Calculated properties

Q: What does B3LYP-D4/C-PCM give for the first transition state in the aqueous cleavage of the Si-O bond of Si(OH)3-OSn(OH)3 (a cluster model of a silicate of Sn) by water (helped by H3PO4) (3 further explicit waters, etchant at 1 mol/L, associative path; at this point: Si-O forms)?
A: The Si-O bond distance (bond to the leaving group) is 1.632 Å, the modulus of the imaginary frequency ω_i is 97 cm^-1, the forming Si–O bond distance is 2.212 Å and the angle of the bond being formed to the leaving-group bond is 83 °.

Q: What does B3LYP-D4/C-PCM give for Int2 (GaCl2(H2O)-SbH2 + HBr, Ga–Sb cleavage, GaSb cluster model, aq.) (3 further explicit waters, etchant at 1 mol/L, its parts already together, a path on which the metal first binds the new group; at this point: with the bond whole and a new group other than water on the metal)?
A: The Ga-Sb bond distance (bond to the leaving group) is 2.658 Å, the interatomic distance between Ga and Br in the new bond is 2.366 Å and the angle between the newly bound group and the leaving group at the reaction center is 110 °.

Task: estimate the LAK on r2SCAN geometries result for an O atom (bonded to 2 In, 1 Ga and 1 Zn; 3.13 Å from the defect) at an O vacancy (charge 0; the missing O was bonded to 3 In; nearest metals In at 1.7 Å, In at 1.9 Å, In at 2.0 Å, Zn at 3.1 Å and Zn at 3.4 Å) in low-density a-InGaZnO4 model with ρ = 4.75 g·cm⁻³ (remark: such values missed their lab check; a learned potential made the glass; the sign means little, as η is near 1).
Answer: ¹⁷O quadrupolar coupling constant C_Q 1.85 MHz

Q: What does r2SCAN-D4//ωB97X-D3(BJ) give for the dissociative attachment process e + SiF3(SH) → F⁻ + SiF2(SH) in the gas phase (remark: not checked against measurements)?
A: The thermochemical threshold E_th(0 K) is 3.40 eV.